Computed values

Compound  Case  Method  Remark  Zero-point correction to the apparent activation barrier, measured from the separated reactants [eV]
Cl-terminated Si(100)-(2×1), one Cl per dimer atom  etch step (*Si)2SnCl2 + Cl(g) → (*Si)SnCl3 + *Si• (Cl• breaking the Sn-Si back bond, from the Sn side; once the site has reacted with 1 Cl2; Sn in place of the reacting Si atom), cell area 1.18 nm²  r2SCAN+rVV10  a structure isn't fully relaxed; includes the strain of a crowded layer; its electronic state is in doubt; without the halogen atom's spin-orbit coupling  0.01